Calculated properties

When $\mathrm{Fe_{Pt}}$ in Mn-Co-Pt-Ni compound MnCo$_3$PtNi$_3$ (#25) (1-in-4 replacement) is calculated with r2SCAN, the mean density of states in a window of roughly ±0.4 eV centred on E$_F$ is 0.789 states/eV per atom, the DOS spin polarization near E$_F$ is -59.85 %, the total spin magnetic moment of the cell is 49.35 μ_B and the largest atomic spin magnetic moment is 3.574 μ_B.
We ran PBEsol on ordered Ba$_{0.5}$Sr$_{0.5}$Zn (#123) and found that its mean density of states in a window of roughly ±0.4 eV centred on E$_F$ is 0.729 states/eV per atom.